Q: What does DFT-r2SCAN give for a Ga atom (bonded to 5 O; 2.20 Å from the defect) at an O vacancy (charge +2; the missing O was bonded to 1 In, 1 Ga and 2 Zn; nearest metals Zn at 2.1 Å, Zn at 2.2 Å, Ga at 2.2 Å, In at 2.3 Å and Ga at 2.9 Å) in amorphous InGaZnO4 (cooled at 3 K/ps) (remark: not checked against measurements; a learned potential made the glass; without the cell's charged background, about 0.2 eV higher per unit of positive charge; with the core hole its sign may differ)?
A: The initial-state gallium 1s core-electron binding energy minus its mean value in the film without defects is 0.03 eV and the initial-state contribution to the Ga 1s binding energy shift, referenced to the same atom with no defect present is 0.09 eV.

Q: What does DFT-r2SCAN give for a Ga atom (bonded to 4 O; 2.42 Å from the defect) at an O vacancy (charge 0; the missing O was bonded to 3 Ga; nearest metals Ga at 1.6 Å, Ga at 1.7 Å, Ga at 2.4 Å, Ga at 2.8 Å and Zn at 3.1 Å) in amorphous Ga-Zn mixed oxide with a molar Ga-to-Zn ratio of 2:1 (remark: not checked against measurements; a learned potential made the glass; includes a lasting rearrangement of the glass; with the core hole its sign may differ)?
A: The initial-state gallium 1s core-electron binding energy minus its mean value in the film without defects is -0.39 eV and the initial-state contribution to the Ga 1s binding energy shift, referenced to the same atom with no defect present is -0.04 eV.

Q: What does DFT-r2SCAN give for a Ga atom (bonded to 4 O; 2.85 Å from the defect) at interstitial H (charge -1; as a hydroxyl; nearest metals In at 2.6 Å, In at 2.7 Å, In at 2.7 Å, Zn at 2.8 Å and Ga at 2.9 Å) in amorphous oxide with a metal composition of In:Ga:Zn = 5:1:6 (remark: not checked against measurements; a learned potential made the glass; metals trap two of the electrons, and in HSE06 such forms are almost never as stable as charge +1; includes a lasting rearrangement of the glass; without the cell's charged background, about 0.2 eV higher per unit of positive charge; with the core hole its sign may differ)?
A: The initial-state gallium 1s core-electron binding energy minus its mean value in the film without defects is 0.15 eV and the initial-state contribution to the Ga 1s binding energy shift, referenced to the same atom with no defect present is 0.11 eV.

Q: What does DFT-r2SCAN give for a Ga atom (bonded to 4 O; 3.52 Å from the defect) at an O vacancy holding one H (charge +1; as H on metal; the missing O was bonded to 3 Ga; nearest metals Ga at 1.7 Å, Ga at 1.9 Å, Ga at 2.5 Å, Ga at 3.1 Å and Ga at 3.5 Å) in non-crystalline Ga2O3 (remark: not checked against measurements; a learned potential made the glass; without the cell's charged background, about 0.2 eV higher per unit of positive charge; with the core hole its sign may differ)?
A: The initial-state gallium 1s core-electron binding energy minus its mean value in the film without defects is 0.49 eV and the initial-state contribution to the Ga 1s binding energy shift, referenced to the same atom with no defect present is 0.13 eV.

Task: estimate the DFT-r2SCAN result for a Ga atom (bonded to 4 O; 3.44 Å from the defect) at an O vacancy holding one H (charge -1; as H on metal; the missing O was bonded to 2 Ga and 2 Zn; nearest metals Ga at 1.8 Å, Zn at 2.6 Å, Zn at 2.8 Å, Zn at 3.3 Å and Zn at 3.4 Å) in amorphous Ga-Zn mixed oxide with a molar Ga-to-Zn ratio of 1:2 (remark: not checked against measurements; a learned potential made the glass; metals trap two of the electrons, and in HSE06 such forms are almost never as stable as charge +1; includes a lasting rearrangement of the glass; without the cell's charged background, about 0.2 eV higher per unit of positive charge; with the core hole its sign may differ).
Answer: initial-state gallium 1s core-electron binding energy minus its mean value in the film without defects 0.36 eV and initial-state contribution to the Ga 1s binding energy shift, referenced to the same atom with no defect present 0.13 eV

Task: estimate the DFT-r2SCAN result for a Ga atom (bonded to 5 O; 3.44 Å from the defect) at interstitial H (charge -1; as H on metal; nearest metals In at 1.8 Å, Ga at 2.1 Å, In at 2.3 Å, Ga at 3.3 Å and In at 3.4 Å) in amorphous In-Ga oxide (In:Ga = 1:1) (remark: not checked against measurements; a learned potential made the glass; usually not the lowest form at this charge; without the cell's charged background, about 0.2 eV higher per unit of positive charge; with the core hole its sign may differ).
Answer: initial-state gallium 1s core-electron binding energy minus its mean value in the film without defects -0.14 eV and initial-state contribution to the Ga 1s binding energy shift, referenced to the same atom with no defect present -0.10 eV

Q: What does DFT-r2SCAN give for a Ga atom (bonded to 4 O; 3.88 Å from the defect) at an O vacancy holding one H (charge -1; as H on metal; the missing O was bonded to 3 Ga; nearest metals Ga at 2.1 Å, Ga at 2.2 Å, Ga at 2.3 Å, Ga at 3.1 Å and Ga at 3.7 Å) in amorphous In-Ga oxide (In:Ga = 1:5) (remark: not checked against measurements; a learned potential made the glass; metals trap two of the electrons, and in HSE06 such forms are almost never as stable as charge +1; includes a lasting rearrangement of the glass; without the cell's charged background, about 0.2 eV higher per unit of positive charge; with the core hole its sign may differ)?
A: The initial-state gallium 1s core-electron binding energy minus its mean value in the film without defects is 0.24 eV and the initial-state contribution to the Ga 1s binding energy shift, referenced to the same atom with no defect present is 0.03 eV.

Q: What does DFT-r2SCAN give for a Ga atom (neighbours O at 1.84, 1.87 and 1.91 Å; H at 1.57 Å; nearest metal Ga at 2.98 Å; 1.57 Å from the defect) at interstitial H (charge -1; as H on metal; nearest metals Ga at 1.6 Å, In at 2.4 Å, Zn at 2.9 Å, Ga at 2.9 Å and Ga at 3.0 Å) in amorphous oxide with a metal composition of In:Ga:Zn = 1:3:6 (remark: not checked against measurements; a learned potential made the glass; usually not the lowest form at this charge; without the cell's charged background, about 0.2 eV higher per unit of positive charge; with the core hole its sign may differ)?
A: The initial-state gallium 1s core-electron binding energy minus its mean value in the film without defects is 0.33 eV and the initial-state contribution to the Ga 1s binding energy shift, referenced to the same atom with no defect present is -0.18 eV.

Task: estimate the DFT-r2SCAN result for a Ga atom (bonded to 4 O; 3.54 Å from the defect) at an O vacancy holding one H (charge -1; as H on metal; the missing O was bonded to 1 In and 3 Zn; nearest metals Zn at 1.6 Å, Zn at 1.8 Å, In at 2.0 Å, Zn at 2.1 Å and Zn at 3.5 Å) in amorphous oxide with a metal composition of In:Ga:Zn = 1:1:4 (remark: not checked against measurements; a learned potential made the glass; it may ionize in a larger cell; metals trap two of the electrons, and in HSE06 such forms are almost never as stable as charge +1; without the cell's charged background, about 0.2 eV higher per unit of positive charge; with the core hole its sign may differ).
Answer: initial-state gallium 1s core-electron binding energy minus its mean value in the film without defects -0.50 eV and initial-state contribution to the Ga 1s binding energy shift, referenced to the same atom with no defect present 0.06 eV

Task: estimate the DFT-r2SCAN result for a Ga atom (bonded to 5 O; to 4 O without the defect; 3.64 Å from the defect) at an O vacancy holding one H (charge +1; as H on metal; the missing O was bonded to 1 In, 2 Ga and 1 Zn; nearest metals Ga at 2.0 Å, Ga at 2.2 Å, Zn at 2.2 Å, In at 2.6 Å and Ga at 2.9 Å) in amorphous oxide with a metal composition of In:Ga:Zn = 2:3:1 (remark: not checked against measurements; a learned potential made the glass; includes a lasting rearrangement of the glass; without the cell's charged background, about 0.2 eV higher per unit of positive charge; with the core hole its sign may differ).
Answer: initial-state gallium 1s core-electron binding energy minus its mean value in the film without defects 0.05 eV and initial-state contribution to the Ga 1s binding energy shift, referenced to the same atom with no defect present -0.27 eV

Q: What does DFT-r2SCAN give for a Ga atom (bonded to 4 O; 2.95 Å from the defect) at an O vacancy holding one H (charge +1; as H on metal; the missing O was bonded to 2 Ga and 1 Zn; nearest metals Ga at 1.7 Å, Zn at 1.9 Å, Ga at 2.1 Å, Ga at 2.9 Å and In at 3.5 Å) in amorphous oxide with a metal composition of In:Ga:Zn = 1:3:2 (remark: not checked against measurements; a learned potential made the glass; without the cell's charged background, about 0.2 eV higher per unit of positive charge; with the core hole its sign may differ)?
A: The initial-state gallium 1s core-electron binding energy minus its mean value in the film without defects is -0.27 eV and the initial-state contribution to the Ga 1s binding energy shift, referenced to the same atom with no defect present is -0.18 eV.